Calculated properties

Ra3SrBi2O9 (space group P-3m1)
functional: DFT (r2SCAN)
electron mass (in the ab plane): 0.23 m_e
electron mass (along c): 0.29 m_e

BaMoN3 (space group C2/m)
functional: DFT (r2SCAN)
field gradient Vzz (Ba): -10.3 ×10²¹ V/m²
field gradient's asymmetry (Ba): 0.89
quadrupole coupling size (Ba): 58.8 MHz
highest NQR line (Ba): 33.0 MHz
field gradient Vzz (Mo): -10.8 ×10²¹ V/m²
field gradient's asymmetry (Mo): 0.68

Pt3In (space group P6_3/mmc)
functional: DFT (r2SCAN)
states at the Fermi level per eV per atom of its element (Pt 5d): 1.00
states at the Fermi level per eV per atom of its element (In 5s): 0.030
states at the Fermi level per eV per atom of its element (In 5p): 0.12

Sr3YMn2O8 (space group Amm2)
functional: r2SCAN+U
energy of formation: -2.89 eV/atom